Q: What does hybrid DFT (HSE06) give for silver on the nickel site (Ag_Ni) (next to 3 Al, 1 Cu, 3 Ni and 4 Ti) in Al2CuNi3Ti2 (P3m1, no. 156) (1 in 12)?
A: The substitution energy is 1.7 eV.